DFT results

Bi1 Ca1 Ge1 in Cmcm
functional: r2SCAN+rVV10
electrons per atom (filled shells, Bi 6p): 3.4
band centre from the Fermi level (filled shells, Bi 6p): -2.77 eV

As5 Se1 Y6 in C2/m
functional: r2SCAN meta-GGA
electrons per atom (filled shells, Y 4d): 1.9
electrons per atom (filled shells, As 4s): 1.5
band centre from the Fermi level (filled shells, As 4s): -11.03 eV
electrons per atom (filled shells, As 4p): 4.0
band centre from the Fermi level (filled shells, As 4p): -2.94 eV
electrons per atom (filled shells, Se 4p): 4.7

Al10 Ca1 Mn2 in Cmcm
functional: r2SCAN meta-GGA
electrons per atom (filled shells, Mn 3d): 6.0
band centre from the Fermi level (filled shells, Mn 3d): -2.21 eV
electrons per atom (filled shells, Al 3p): 2.3
band centre from the Fermi level (filled shells, Al 3p): -3.84 eV

Mn1 Nb1 Ti3 in C2/m
functional: r2SCAN meta-GGA
electrons per atom (filled shells, Ti 3d): 2.9
band centre from the Fermi level (filled shells, Ti 3d): -1.33 eV
electrons per atom (filled shells, Nb 4d): 4.4
band centre from the Fermi level (filled shells, Nb 4d): -1.66 eV
electrons per atom (filled shells, Mn 3d): 5.9
band centre from the Fermi level (filled shells, Mn 3d): -1.91 eV

Bi1 Li1 O8 W2 in P2/c
functional: r2SCAN meta-GGA
electrons per atom (filled shells, O 2p): 4.9
band centre from the valence band top (filled shells, O 2p): -3.42 eV

Pd3 Pt1 Sb4 Sr2 in P-4m2
functional: r2SCAN meta-GGA
electrons per atom (filled shells, Pd 4d): 9.4
band centre from the Fermi level (filled shells, Pd 4d): -3.36 eV
electrons per atom (filled shells, Pt 5d): 9.2
band centre from the Fermi level (filled shells, Pt 5d): -3.32 eV
electrons per atom (filled shells, Sb 5s): 1.7
band centre from the Fermi level (filled shells, Sb 5s): -9.71 eV

Ba4 Co3 Nb1 O12 in P1
functional: r2SCAN+U
electrons per atom (filled shells, Ba 5p): 5.9
band centre from the valence band top (filled shells, Ba 5p): -10.60 eV
electrons per atom (filled shells, Co 3d): 7.0
band centre from the valence band top (filled shells, Co 3d): -3.08 eV
electrons per atom (filled shells, Nb 4d): 2.7
band centre from the valence band top (filled shells, Nb 4d): -3.81 eV

ScMg2Al in Cmcm
functional: r2SCAN meta-GGA
electrons per atom (filled shells, Sc 3d): 2.2
band centre from the Fermi level (filled shells, Sc 3d): -1.28 eV
electrons per atom (filled shells, Al 3p): 3.3
band centre from the Fermi level (filled shells, Al 3p): -2.17 eV

Al4 Mg1 Zn1 in Cmc21
functional: r2SCAN meta-GGA
electrons per atom (filled shells, Zn 3d): 9.9
band centre from the Fermi level (filled shells, Zn 3d): -7.77 eV
electrons per atom (filled shells, Al 3p): 2.4
band centre from the Fermi level (filled shells, Al 3p): -4.10 eV

Th(C2O4)2·4H2O in C2/c
functional: r2SCAN+rVV10
electrons per atom (filled shells, Th 6d): 1.4
band centre from the valence band top (filled shells, Th 6d): -4.36 eV
electrons per atom (filled shells, Th 5f): 0.5
band centre from the valence band top (filled shells, Th 5f): -2.73 eV
electrons per atom (filled shells, H 1s): 0.4
band centre from the valence band top (filled shells, H 1s): -6.61 eV

Y4GeAs2S in P2/m
functional: r2SCAN meta-GGA
electrons per atom (filled shells, Y 4d): 1.9
electrons per atom (filled shells, Ge 4s): 1.4
band centre from the Fermi level (filled shells, Ge 4s): -7.86 eV
electrons per atom (filled shells, Ge 4p): 3.2
band centre from the Fermi level (filled shells, Ge 4p): -1.34 eV
electrons per atom (filled shells, As 4s): 1.5

As1 Ba2 Bi1 in Cmcm
functional: r2SCAN+rVV10
electrons per atom (filled shells, As 4s): 1.8
band centre from the Fermi level (filled shells, As 4s): -10.16 eV
electrons per atom (filled shells, As 4p): 4.5
band centre from the Fermi level (filled shells, As 4p): -2.21 eV

Sr5MgZn4 in P4/mmm
functional: r2SCAN meta-GGA
electrons per atom (filled shells, Zn 3d): 10
band centre from the Fermi level (filled shells, Zn 3d): -7.17 eV

Cl6 In1 K2 Na3 in C2/m
functional: r2SCAN+rVV10
electrons per atom (filled shells, K 3p): 6.0
band centre from the valence band top (filled shells, K 3p): -12.72 eV
electrons per atom (filled shells, In 5s): 1.9
band centre from the valence band top (filled shells, In 5s): -2.13 eV
electrons per atom (filled shells, In 5p): 0.8
electrons per atom (filled shells, Cl 3p): 5.7

Ca2MnPt3Ge4 in P-4m2
functional: r2SCAN meta-GGA
electrons per atom (filled shells, Mn 3d): 5.6
band centre from the Fermi level (filled shells, Mn 3d): -3.06 eV
electrons per atom (filled shells, Pt 5d): 9.0
band centre from the Fermi level (filled shells, Pt 5d): -3.94 eV
electrons per atom (filled shells, Ge 4s): 1.5
band centre from the Fermi level (filled shells, Ge 4s): -9.06 eV

Ca1 Cu2 La2 Si4 Zn2 in Immm
functional: r2SCAN meta-GGA
electrons per atom (filled shells, Zn 3d): 9.9
band centre from the Fermi level (filled shells, Zn 3d): -7.93 eV
electrons per atom (filled shells, Si 3p): 3.5
band centre from the Fermi level (filled shells, Si 3p): -2.78 eV

C18H32N8O2 in P-1
functional: r2SCAN+rVV10
electrons per atom (filled shells, C 2p): 2.9
band centre from the valence band top (filled shells, C 2p): -4.36 eV
electrons per atom (filled shells, H 1s): 0.7
band centre from the valence band top (filled shells, H 1s): -4.87 eV
electrons per atom (filled shells, O 2p): 4.6
band centre from the valence band top (filled shells, O 2p): -2.77 eV

Fe4 Sn1 Ta1 in F-43m
functional: r2SCAN meta-GGA
electrons per atom (filled shells, Ta 5d): 4.2
band centre from the Fermi level (filled shells, Ta 5d): -2.59 eV
electrons per atom (filled shells, Fe 3d): 6.8
band centre from the Fermi level (filled shells, Fe 3d): -2.51 eV
electrons per atom (filled shells, Sn 5s): 1.3
band centre from the Fermi level (filled shells, Sn 5s): -8.74 eV

Cr3Si-type Mo3Al
functional: r2SCAN meta-GGA
electrons per atom (filled shells, Mo 4d): 5.3
band centre from the Fermi level (filled shells, Mo 4d): -2.70 eV
electrons per atom (filled shells, Al 3p): 2.2
band centre from the Fermi level (filled shells, Al 3p): -3.27 eV

C20H26Cl4F2N8P4 in P-1
functional: r2SCAN+rVV10
electrons per atom (filled shells, C 2p): 2.8
band centre from the valence band top (filled shells, C 2p): -5.07 eV
electrons per atom (filled shells, H 1s): 0.7
band centre from the valence band top (filled shells, H 1s): -5.43 eV
electrons per atom (filled shells, P 3p): 1.5
band centre from the valence band top (filled shells, P 3p): -6.81 eV

As1 Bi1 Cs4 Rb2 in P-6m2
functional: r2SCAN+rVV10
electrons per atom (filled shells, Bi 6p): 4.7
band centre from the valence band top (filled shells, Bi 6p): -0.47 eV
electrons per atom (filled shells, As 4s): 1.8
band centre from the valence band top (filled shells, As 4s): -8.40 eV
electrons per atom (filled shells, As 4p): 4.7
band centre from the valence band top (filled shells, As 4p): -0.37 eV

Cu4 La1 Mg1 in F-43m
functional: r2SCAN meta-GGA
electrons per atom (filled shells, La 5d): 3.0
band centre from the Fermi level (filled shells, La 5d): -2.58 eV
electrons per atom (filled shells, La 4f): 0.2
band centre from the Fermi level (filled shells, La 4f): -1.94 eV
electrons per atom (filled shells, Cu 3d): 9.7
band centre from the Fermi level (filled shells, Cu 3d): -3.10 eV

Co1 Ga2 Hf3 Zr3 in P-62m
functional: r2SCAN meta-GGA
electrons per atom (filled shells, Ga 4s): 1.2
band centre from the Fermi level (filled shells, Ga 4s): -6.38 eV
electrons per atom (filled shells, Ga 4p): 2.5
band centre from the Fermi level (filled shells, Ga 4p): -2.04 eV

Br6 Cd1 Rb1 Rh1 in P312
functional: r2SCAN+rVV10
electrons per atom (filled shells, Rb 4p): 6.0
band centre from the valence band top (filled shells, Rb 4p): -9.79 eV
electrons per atom (filled shells, Cd 4d): 10
band centre from the valence band top (filled shells, Cd 4d): -7.35 eV
electrons per atom (filled shells, Rh 4d): 7.8
band centre from the valence band top (filled shells, Rh 4d): -1.86 eV

Ba1 In2 Sr3 in Pmc21
functional: r2SCAN meta-GGA
electrons per atom (filled shells, Ba 5p): 6.0
band centre from the Fermi level (filled shells, Ba 5p): -14.18 eV
electrons per atom (filled shells, In 5s): 1.7
band centre from the Fermi level (filled shells, In 5s): -4.96 eV
electrons per atom (filled shells, In 5p): 3.5
band centre from the Fermi level (filled shells, In 5p): -0.78 eV

Mn8 Nb3 Rh1 in P3m1
functional: r2SCAN meta-GGA
electrons per atom (filled shells, Nb 4d): 4.4
band centre from the Fermi level (filled shells, Nb 4d): -2.10 eV
electrons per atom (filled shells, Mn 3d): 5.7
band centre from the Fermi level (filled shells, Mn 3d): -2.99 eV
electrons per atom (filled shells, Rh 4d): 8.3
band centre from the Fermi level (filled shells, Rh 4d): -2.71 eV

C14H18N4O4 in P21/c
functional: r2SCAN+rVV10
electrons per atom (filled shells, C 2p): 2.7
band centre from the valence band top (filled shells, C 2p): -4.72 eV
electrons per atom (filled shells, H 1s): 0.6
band centre from the valence band top (filled shells, H 1s): -5.84 eV
electrons per atom (filled shells, O 2p): 4.8
band centre from the valence band top (filled shells, O 2p): -2.24 eV

Be2Am2SiO7 in P-421m
functional: r2SCAN meta-GGA
electrons per atom (filled shells, O 2p): 5.0
band centre from the valence band top (filled shells, O 2p): -4.35 eV

Al4 Ga1 Mo1 in Cmc21
functional: r2SCAN meta-GGA
electrons per atom (filled shells, Mo 4d): 5.7
band centre from the Fermi level (filled shells, Mo 4d): -2.16 eV
electrons per atom (filled shells, Ga 4s): 1.0
band centre from the Fermi level (filled shells, Ga 4s): -6.82 eV
electrons per atom (filled shells, Ga 4p): 2.2
band centre from the Fermi level (filled shells, Ga 4p): -4.06 eV

Ga1 Ir1 Mn1 in Pnma
functional: r2SCAN meta-GGA
electrons per atom (filled shells, Ga 4p): 2.5
band centre from the Fermi level (filled shells, Ga 4p): -4.27 eV

C3 Cr1 Mo1 Y2 in Cm
functional: r2SCAN meta-GGA
electrons per atom (filled shells, Y 4d): 2.0
electrons per atom (filled shells, Mo 4d): 5.0
band centre from the Fermi level (filled shells, Mo 4d): -3.43 eV
electrons per atom (filled shells, Cr 3d): 5.0
band centre from the Fermi level (filled shells, Cr 3d): -2.56 eV
electrons per atom (filled shells, C 2p): 3.2

ZnNiRhO4 in Imma
functional: r2SCAN+U
electrons per atom (filled shells, Zn 3d): 9.9
band centre from the Fermi level (filled shells, Zn 3d): -5.56 eV
electrons per atom (filled shells, Ni 3d): 8.2
band centre from the Fermi level (filled shells, Ni 3d): -3.25 eV
electrons per atom (filled shells, Rh 4d): 7.0
band centre from the Fermi level (filled shells, Rh 4d): -3.00 eV